According to LAK on r2SCAN geometries, an O atom (bonded to 3 Ga; 3.89 Å from the defect) at interstitial H (charge -1; as H on metal; nearest metals Ga at 1.6 Å, Ga at 2.9 Å, In at 3.4 Å, In at 3.4 Å and Ga at 3.5 Å) in indium gallium oxide (amorphous, 1 In per 5 Ga) (remark: such values missed their lab check; a learned potential made the glass; usually not the lowest form at this charge) has a C_Q(¹⁷O) of 4.91 MHz.
At the LAK on r2SCAN geometries level, an O atom (bonded to 2 In, 1 Ga and 1 Zn; 2.86 Å from the defect) at interstitial H (charge +1; as a hydroxyl; nearest metals Zn at 2.4 Å, Ga at 2.4 Å, In at 2.4 Å, Zn at 2.6 Å and In at 2.7 Å) in amorphous In-Ga-Zn oxide (In:Ga:Zn = 2:1:3) (remark: such values missed their lab check; a learned potential made the glass; includes a lasting rearrangement of the glass) shows a C_Q(¹⁷O) of 3.16 MHz.
According to LAK on r2SCAN geometries, an O atom (bonded to 1 Ga and 3 Zn; 3.06 Å from the defect) (the higher in coupling of 2 such) at interstitial H (charge -1; as H on metal; nearest metals Zn at 1.6 Å, In at 1.9 Å, Ga at 2.5 Å, Ga at 3.0 Å and Ga at 3.4 Å) in amorphous 1:1:2 indium-gallium-zinc oxide (remark: such values missed their lab check; a learned potential made the glass; usually not the lowest form at this charge; includes a lasting rearrangement of the glass) has a C_Q(¹⁷O) of -1.26 MHz.
At the r²SCAN level, an O atom (bonded to 3 In; 2.77 Å from the defect) at an O vacancy (charge +2; the missing O was bonded to 3 In and 1 Zn; nearest metals In at 2.3 Å, In at 2.3 Å, In at 2.6 Å, Zn at 2.7 Å and In at 3.3 Å) in indium zinc oxide (amorphous, 2 In per 1 Zn) (remark: such values missed their lab check; a learned potential made the glass; includes a lasting rearrangement of the glass) shows a C_Q(¹⁷O) of 5.75 MHz and an EFG asymmetry parameter η of 0.62.
According to HSE06 on r2SCAN geometries, an O atom (bonded to 1 Ga and 3 Zn; 2.83 Å from the defect) at an O vacancy holding one H (charge +1; as H on metal; the missing O was bonded to 2 Ga and 2 Zn; nearest metals Ga at 1.8 Å, Ga at 2.1 Å, Zn at 2.4 Å, Zn at 2.4 Å and Zn at 3.5 Å) in amorphous Ga-Zn oxide (Ga:Zn = 1:1) (remark: such values missed their lab check; a learned potential made the glass) has a C_Q(¹⁷O) of -2.86 MHz.
According to r2SCAN with semicore states, an O atom (bonded to 4 Ga at 1.84 to 2.22 Å) in amorphous form of Ga2O3 (non-defective cell, melt-quench realization 8) (remark: such values missed their lab check; a learned potential made the glass) has a C_Q(¹⁷O) of -3.36 MHz.
According to LAK on r2SCAN geometries, an O atom (bonded to 2 In and 2 Zn; 2.61 Å from the defect) at an O vacancy holding one H (charge -1; as H on metal; the missing O was bonded to 2 In and 1 Zn; nearest metals Zn at 1.9 Å, In at 2.1 Å, In at 2.2 Å, Zn at 2.6 Å and Zn at 2.9 Å) in indium zinc oxide (amorphous, 1 In per 3 Zn) (remark: such values missed their lab check; a learned potential made the glass; it may ionize in a larger cell; metals trap two of the electrons, and in HSE06 such forms are almost never as stable as charge +1) has a C_Q(¹⁷O) of -1.61 MHz.
According to HSE06 on r2SCAN geometries, an O atom (bonded to 1 In and 2 Ga; 2.56 Å from the defect) at interstitial H (charge -1; as a hydroxyl; nearest metals Ga at 2.4 Å, Zn at 2.5 Å, In at 2.6 Å, In at 2.8 Å and In at 2.9 Å) in amorphous 3:1:1 indium-gallium-zinc oxide (remark: such values missed their lab check; a learned potential made the glass; it may ionize in a larger cell; metals trap two of the electrons, and in HSE06 such forms are almost never as stable as charge +1; includes a lasting rearrangement of the glass) has a C_Q(¹⁷O) of 6.29 MHz.
According to HSE06 on r2SCAN geometries, an O atom (bonded to 1 In and 3 Zn; 3.09 Å from the defect) at an O vacancy holding two H (charge +2; as one H on metal and a hydroxyl; the missing O was bonded to 4 Zn; nearest metals Zn at 1.7 Å, Zn at 2.0 Å, Zn at 2.2 Å, Zn at 2.6 Å and In at 3.1 Å) in indium zinc oxide (amorphous, 1 In per 5 Zn) (remark: such values missed their lab check; a learned potential made the glass; includes a lasting rearrangement of the glass) has a C_Q(¹⁷O) of 2.61 MHz.
According to LAK on r2SCAN geometries, an O atom (bonded to 2 In and 1 Zn at 2.03 to 2.13 Å) in indium zinc oxide (amorphous, 1 In per 2 Zn) (non-defective cell, melt-quench realization 6) (remark: such values missed their lab check; a learned potential made the glass) has a C_Q(¹⁷O) of -3.67 MHz.
According to HSE06 on r2SCAN geometries, an O atom (bonded to 3 In and 1 Zn; 2.77 Å from the defect) at an O vacancy (charge +2; the missing O was bonded to 1 In and 2 Zn; nearest metals Zn at 2.0 Å, In at 2.2 Å, Zn at 2.4 Å, Ga at 2.7 Å and Ga at 2.7 Å) in amorphous form of InGaZnO4 (remark: such values missed their lab check; a learned potential made the glass) has a C_Q(¹⁷O) of 4.12 MHz.
At the r2SCAN with semicore states level, an O atom (bonded to 1 In, 1 Ga and 1 Zn at 1.88 to 2.16 Å) in amorphous 1:1:4 indium-gallium-zinc oxide (non-defective cell, melt-quench realization 6) (remark: such values missed their lab check; a learned potential made the glass) shows a C_Q(¹⁷O) of 2.84 MHz.
At the HSE06 on r2SCAN geometries level, an O atom (bonded to 1 In and 2 Ga; 3.43 Å from the defect) at an O vacancy (charge +2; the missing O was bonded to 2 In and 1 Ga; nearest metals Ga at 2.0 Å, In at 2.4 Å, In at 2.4 Å, Zn at 3.1 Å and Ga at 3.3 Å) in amorphous 2:1:2 indium-gallium-zinc oxide (remark: such values missed their lab check; a learned potential made the glass) shows a C_Q(¹⁷O) of 5.32 MHz.
According to HSE06 on r2SCAN geometries, an O atom (bonded to 1 In, 1 Ga and 1 Zn; 3.86 Å from the defect) at interstitial H (charge -1; as H on metal; nearest metals Zn at 1.6 Å, Ga at 1.7 Å, Ga at 3.2 Å, Ga at 3.5 Å and Zn at 3.6 Å) in amorphous 2:3:1 indium-gallium-zinc oxide (remark: such values missed their lab check; a learned potential made the glass; usually not the lowest form at this charge) has a C_Q(¹⁷O) of 5.45 MHz.
At the r²SCAN level, an O atom (bonded to 3 Ga; 2.46 Å from the defect) at an O vacancy (charge 0; the missing O was bonded to 2 Ga and 1 Zn; nearest metals Zn at 1.5 Å, Ga at 1.6 Å, Ga at 1.8 Å, Ga at 3.1 Å and Ga at 3.3 Å) in gallium zinc oxide (amorphous, 2 Ga per 1 Zn) (remark: such values missed their lab check; a learned potential made the glass) shows a C_Q(¹⁷O) of -2.75 MHz and an EFG asymmetry parameter η of 0.68.
At the LAK on r2SCAN geometries level, an O atom (bonded to 3 In and 1 Zn at 2.11 to 2.25 Å) in amorphous 3:2:1 indium-gallium-zinc oxide (non-defective cell, melt-quench realization 7) (remark: such values missed their lab check; a learned potential made the glass) shows a C_Q(¹⁷O) of 2.69 MHz.